## tungsten digermanide (WGe2) (I4/mmm, tetragonal)
BEEF-vdW results
lowest Γ-point phonon frequency excluding acoustic modes (imaginary reported as negative): 165.0 cm^-1

## NaPVO4 (I-4, tetragonal)
DFT (PBEsol) results
lowest Γ-point phonon frequency excluding acoustic modes (imaginary reported as negative): 85.80 cm^-1

## YIn2Ga2 (I4/mmm, tetragonal)
DFT (PBEsol) results
lowest Γ-point phonon frequency excluding acoustic modes (imaginary reported as negative): -50.86 cm^-1

## Ga2AlPAs2 (P3m1, trigonal), +1.5% (0001) biaxial strain
DFT (PBEsol) results
lowest Γ-point phonon frequency excluding acoustic modes (imaginary reported as negative): 56.59 cm^-1
average lattice thermal conductivity at 300 K: 28.92 W/mK
basal-plane (⊥ c) lattice thermal conductivity at T = 300 K: 31.87 W/mK
c-axis lattice thermal conductivity at 300 K: 23.03 W/mK
average lattice thermal conductivity of the isotopically pure crystal at 300 K: 29.34 W/mK

## ZrHfMo (P3m1, trigonal)
PET-OMAD-S (machine-learned potential) results
lowest Γ-point phonon frequency excluding acoustic modes (imaginary reported as negative): 120.4 cm^-1

## Sc8Si5C (I-4)
PET-OMat-S (machine-learned potential) results
lowest Γ-point phonon frequency excluding acoustic modes (imaginary reported as negative): 56.92 cm^-1

## Se2Cl (C2/m, monoclinic)
PET-MAD-S 1.6+D3(BJ) (machine-learned potential) results
lowest Γ-point phonon frequency excluding acoustic modes (imaginary reported as negative): 41.76 cm^-1

## Cd2NH (R-3m)
vdW-DF3-opt1 results
lowest Γ-point phonon frequency excluding acoustic modes (imaginary reported as negative): -545.7 cm^-1

## ScAl2GaN4 (Pmm2)
DFT (PBEsol) results
lowest Γ-point phonon frequency excluding acoustic modes (imaginary reported as negative): 149.3 cm^-1
⟨ε∞⟩: 5.663
polarization-averaged long-wavelength refractive index: 2.380

## Zr4AgGa (I422, tetragonal), uniaxial ε_[100] = -2.4%, ε⊥ = 0
MACE-MPA-0 (machine-learned potential) results
lowest Γ-point phonon frequency excluding acoustic modes (imaginary reported as negative): 57.55 cm^-1

## HgBe4S5 (I-4m2, tetragonal), uniaxially strained by -2% along [110]
DFT (PBEsol) results
lowest Γ-point phonon frequency excluding acoustic modes (imaginary reported as negative): 30.94 cm^-1
⟨ε∞⟩: 6.276
polarization-averaged long-wavelength refractive index: 2.505

## barium triselenide (BaSe3) (Pc, monoclinic)
DFT (PBEsol) results
lowest Γ-point phonon frequency excluding acoustic modes (imaginary reported as negative): 21.76 cm^-1

## Pb3GeSn2 (P3m1, trigonal)
DFT-LDA results
lowest Γ-point phonon frequency excluding acoustic modes (imaginary reported as negative): 24.75 cm^-1

## NbGa (Cmcm, orthorhombic), -1.5% (010) biaxial strain
SevenNet-0 (machine-learned potential) results
lowest Γ-point phonon frequency excluding acoustic modes (imaginary reported as negative): 55.26 cm^-1

## ScAgCr2O8 (I-4m2, tetragonal)
PET-OMat-S (machine-learned potential) results
lowest Γ-point phonon frequency excluding acoustic modes (imaginary reported as negative): 63.83 cm^-1

## Ni3Ag3Sn2 (P-6m2, hexagonal)
SevenNet-l3i5 (machine-learned potential) results
lowest Γ-point phonon frequency excluding acoustic modes (imaginary reported as negative): 53.28 cm^-1

## ordered AlP0.5Sb0.5 (Pmc2_1, orthorhombic), uniaxially strained by +1.2% along [001]
DFT (r2SCAN) results
lowest Γ-point phonon frequency excluding acoustic modes (imaginary reported as negative): 59.41 cm^-1

## La2Ru4ZnSn3 (P-4m2, tetragonal), using the La2Ru4ZnGe3 cell parameters
DFT (PBEsol) results
lowest Γ-point phonon frequency excluding acoustic modes (imaginary reported as negative): -79.65 cm^-1

## IrCuAl2 (P-6m2), on the lattice of NiCuAl2
DFT (PBEsol) results
lowest Γ-point phonon frequency excluding acoustic modes (imaginary reported as negative): 94.46 cm^-1
phonon resistivity ρph perpendicular to c at T = 300 K: 17.20 μΩ-cm
e-ph resistivity at 300 K (I ∥ c): 8.545 μΩ-cm
electron-phonon coupling parameter: 0.575
electronic mean free path ℓ at 300 K: 7.140 nm

## rock-salt gallium mononitride, +1.5% (110) biaxial strain
hybrid DFT (HSE06) results
lowest Γ-point phonon frequency excluding acoustic modes (imaginary reported as negative): 173.2 cm^-1

## ordered Mg0.25Zn0.75S0.5Te0.5 (C2, monoclinic), uniaxially strained by +1.6% along [100]
HISS results
lowest Γ-point phonon frequency excluding acoustic modes (imaginary reported as negative): 72.79 cm^-1

## KYS2 (P6_3/mmc, hexagonal)
DFT (r2SCAN) results
lowest Γ-point phonon frequency excluding acoustic modes (imaginary reported as negative): 48.32 cm^-1
average lattice thermal conductivity at 300 K: 5.200 W/mK
basal-plane (⊥ c) lattice thermal conductivity at T = 300 K: 6.457 W/mK
c-axis lattice thermal conductivity at 300 K: 2.686 W/mK
average lattice thermal conductivity of the isotopically pure crystal at 300 K: 5.240 W/mK

## CaClI (C2/m, monoclinic)
HSE06+D3 results
lowest Γ-point phonon frequency excluding acoustic modes (imaginary reported as negative): 43.70 cm^-1

## zinc-blende magnesium selenide (F-43m, cubic), +3% (001) biaxial strain, out-of-plane dimension fixed
r²SCAN+D3(BJ) results
lowest Γ-point phonon frequency excluding acoustic modes (imaginary reported as negative): 251.6 cm^-1
⟨ε∞⟩: 4.239
polarization-averaged long-wavelength refractive index: 2.059
Δn (ne − no): -0.006
experiment: unstrained MgSe (phase not stated): refractive index = 2.44 (at 589 nm); unstrained MgSe (rock-salt, Fm-3m): electronic permittivity = 5.95